BaAu4Sn in #63 / r2SCAN / states at the Fermi level: 0.20 per eV per atom